First-principles data

Compound	Space group	Theory	Result
W2CuP3	C2/m	r2SCAN	Cu–P nearest-neighbor distance 2.30 Å; W–P nearest-neighbor distance 2.42 Å
rubidium mercury plutonium oxide (Rb$_{2}$HgPuO$_{6}$)	C2/m, No. 12	r2SCAN	Pu–O nearest-neighbor distance 1.87 Å; Hg–O nearest-neighbor distance 1.98 Å; Rb–O nearest-neighbor distance 3.05 Å
RhPdIn2	P4/mmm	r2SCAN	Rh–In nearest-neighbor distance 2.78 Å; Pd–In nearest-neighbor distance 2.83 Å
rubidium zinc plutonium fluoride (Rb$_{2}$Zn$_{3}$PuF$_{12}$)	C2/m, No. 12	r2SCAN+U	Zn–F nearest-neighbor distance 1.98 Å; Pu–F nearest-neighbor distance 2.25 Å; Rb–F nearest-neighbor distance 2.74 Å
titanium copper germanide (Ti$_{2}$CuGe$_{2}$)	C2/m, No. 12	r2SCAN	Cu–Ge nearest-neighbor distance 2.31 Å; Ti–Ge nearest-neighbor distance 2.61 Å
cesium lithium plutonium iodide (Cs$_{2}$LiPuI$_{6}$)	C2/m, No. 12	r2SCAN+rVV10	Li–I nearest-neighbor distance 2.96 Å; Pu–I nearest-neighbor distance 3.07 Å; Cs–I nearest-neighbor distance 3.96 Å
barium rhodium iridium silicide (BaRhIrSi$_{2}$)	I$\bar{4}$m2, No. 119	r2SCAN	Ir–Si nearest-neighbor distance 2.36 Å; Rh–Si nearest-neighbor distance 2.36 Å; Ba–Si nearest-neighbor distance 3.46 Å
La$_{3}$NiGa$_{8}$Al$_{2}$ intermetallic	Pmmm, No. 47	r2SCAN	nearest-neighbour Ga–Ga distance 2.45 Å; Ni–Al nearest-neighbor distance 2.50 Å; Ni–Ga nearest-neighbor distance 2.52 Å; La–Ga nearest-neighbor distance 3.20 Å
calcium magnesium nickel arsenide (Ca$_{2}$MgNi$_{4}$As$_{3}$)	P$\bar{4}$m2, No. 115	r2SCAN	Ni–As nearest-neighbor distance 2.30 Å; Mg–Ni nearest-neighbor distance 2.47 Å; Ca–As nearest-neighbor distance 3.05 Å
Y$_{3}$PdAg$_{2}$In$_{3}$ intermetallic	P$\bar{6}$2m, No. 189	r2SCAN	Pd–In nearest-neighbor distance 2.79 Å; Ag–In nearest-neighbor distance 2.92 Å; Y–Ag nearest-neighbor distance 3.07 Å
YbNaFr$_{2}$At$_{6}$	Fm$\bar{3}$m, No. 225	r2SCAN+rVV10	Yb–At nearest-neighbor distance 3.08 Å; Na–At nearest-neighbor distance 3.13 Å; Fr–At nearest-neighbor distance 4.39 Å
C$_{7}$H$_{6}$N$_{2}$O$_{5}$	Cc, No. 9	r2SCAN+rVV10	C–H nearest-neighbor distance 1.08 Å; O–N nearest-neighbor distance 1.22 Å; C–O nearest-neighbor distance 1.33 Å; nearest-neighbour C–C distance 1.38 Å
titanium nickel palladium germanide (Ti$_{2}$NiPdGe$_{2}$)	Pm, No. 6	r2SCAN	Ti–Ni nearest-neighbor distance 2.41 Å; Ni–Ge nearest-neighbor distance 2.42 Å; Ti–Pd nearest-neighbor distance 2.51 Å; Pd–Ge nearest-neighbor distance 2.53 Å
thallium calcium chloride (Tl$_{4}$Ca$_{3}$Cl$_{10}$)	I4/mmm, No. 139	r2SCAN+rVV10	Ca–Cl nearest-neighbor distance 2.64 Å; Tl–Cl nearest-neighbor distance 2.99 Å
VPd$_{4}$Zn intermetallic	P4/mmm, No. 123	r2SCAN	Pd–Zn nearest-neighbor distance 2.60 Å; V–Pd nearest-neighbor distance 2.67 Å
rubidium radium uranium oxide (RbRaUO$_{4}$)	I4mm, No. 107	r2SCAN+U	U–O nearest-neighbor distance 2.04 Å; Ra–O nearest-neighbor distance 2.74 Å; Rb–O nearest-neighbor distance 2.81 Å
CoSrAsO$_{6}$	P312, No. 149	r2SCAN+U	As–O nearest-neighbor distance 1.82 Å; Co–O nearest-neighbor distance 1.84 Å; Sr–O nearest-neighbor distance 2.52 Å
Sc$_{4}$Au$_{5}$In intermetallic	P4/mmm, No. 123	r2SCAN	Sc–Au nearest-neighbor distance 2.83 Å; Au–In nearest-neighbor distance 3.04 Å
Hf2ZrInB	P4/mmm	r2SCAN	Hf–B nearest-neighbor distance 2.29 Å; Zr–B nearest-neighbor distance 2.32 Å; Zr–In nearest-neighbor distance 3.24 Å
Ca$_{3}$Zn$_{9}$In$_{2}$ intermetallic	Immm, No. 71	r2SCAN	nearest-neighbour Zn–Zn distance 2.53 Å; Zn–In nearest-neighbor distance 2.72 Å; Ca–Zn nearest-neighbor distance 3.06 Å
YbLi$_{2}$GeO$_{2}$S$_{2}$	C2, No. 5	r2SCAN	Ge–O nearest-neighbor distance 1.77 Å; Li–O nearest-neighbor distance 1.95 Å; Ge–S nearest-neighbor distance 2.22 Å; Yb–O nearest-neighbor distance 2.32 Å
zirconium silicide (Zr$_{5}$Si$_{3}$)	I4/mcm, No. 140	r2SCAN	nearest-neighbour Si–Si distance 2.67 Å; nearest-neighbour Zr–Zr distance 2.67 Å; Zr–Si nearest-neighbor distance 2.76 Å
NpNi2Si2	I4/mmm	r2SCAN	Ni–Si nearest-neighbor distance 2.30 Å; Np–Si nearest-neighbor distance 3.05 Å
Rb$_{2}$SiTe$_{2}$Se	C2/m, No. 12	r2SCAN+rVV10	Si–Se nearest-neighbor distance 2.35 Å; Si–Te nearest-neighbor distance 2.45 Å; Rb–Te nearest-neighbor distance 3.56 Å
NH$_{4}$NiWSe$_{4}$	P1, No. 1	r2SCAN+rVV10	N–H nearest-neighbor distance 1.03 Å; Ni–Se nearest-neighbor distance 2.33 Å; W–Se nearest-neighbor distance 2.33 Å
CuRbBr$_{2}$F	P2$_{1}$/m, No. 11	r2SCAN+rVV10	Cu–F nearest-neighbor distance 1.84 Å; Cu–Br nearest-neighbor distance 2.34 Å; Rb–F nearest-neighbor distance 2.69 Å
TiTaCrCo intermetallic	F$\bar{4}$3m, No. 216	r2SCAN	Ta–Cr nearest-neighbor distance 2.62 Å; Ti–Co nearest-neighbor distance 2.62 Å; Ti–Cr nearest-neighbor distance 2.62 Å
cubic perovskite AuCsCl$_{3}$	-	r2SCAN+rVV10	Au–Cl nearest-neighbor distance 2.55 Å; Cs–Cl nearest-neighbor distance 3.61 Å
Tb$_{2}$Ni$_{2}$Al intermetallic	Immm, No. 71	r2SCAN	nearest-neighbour Ni–Ni distance 2.52 Å; Ni–Al nearest-neighbor distance 2.53 Å; Tb–Ni nearest-neighbor distance 2.86 Å
SeI$_{3}$	C2/m, No. 12	r2SCAN+rVV10	nearest-neighbour Se–Se distance 2.39 Å; Se–I nearest-neighbor distance 2.70 Å; nearest-neighbour I–I distance 3.01 Å
CeRhPO	P4/nmm	r2SCAN	Ce–O nearest-neighbor distance 2.33 Å; Rh–P nearest-neighbor distance 2.35 Å
La2Co2Si2C	C2/m	r2SCAN	Co–C nearest-neighbor distance 1.78 Å; Co–Si nearest-neighbor distance 2.28 Å; La–C nearest-neighbor distance 2.74 Å